Simulation summary

Sr(BF4)2 (P-3m1); r2SCAN+rVV10; energy separation between the two highest valence bands: 0.00 eV